WRhCoCu [F$\bar{4}$3m]
functional: PBEsol+SOC
remark: doubtful
net magnetic moment μ: 0.1 μ_B/atom

MnCoBi3 [Cmmm]
functional: r2SCAN
net magnetic moment μ: 0.9 μ_B/atom

HfCr$_4$In$_3$ [P4/mmm]
functional: LDA
net magnetic moment μ: 1.3 μ_B/atom

MnGeO3 [R32]
functional: r2SCAN
remark: not the ground state
net magnetic moment μ: 1.0 μ_B/atom